DFT results

Compound; Case; Method; Remark; Result
otherwise H-covered Si(110); "reaction BH2* + H* → BH* + H2(g) (elimination from an adsorbed fragment; the group's H leaves with the other site's H, and its B atom bonds to that site) at two bonded surface atoms (Si-BH2 and Si-H), 1.25 nm² cell"; r2SCAN+rVV10; an unconfirmed saddle; zero-point correction to the activation barrier -0.11 eV
α-cristobalite SiO2(101) surface with 4.9 single silanol groups/nm²; reaction O-H* + SiH3(NMe2) → O-SiH3* + HNMe2 (first ligand exchange), 1.63 nm² cell; r2SCAN+rVV10; -; "zero-point energy correction to the activation barrier from the adsorbed state 0.08 eV; zero-point vibrational energy (ZPVE) correction to the transition state energy with respect to the isolated reactants 0.11 eV; change in zero-point energy upon adsorption, before any reaction 0.03 eV; ΔE_ZPE of reaction, separated products minus separated reactants 0.03 eV"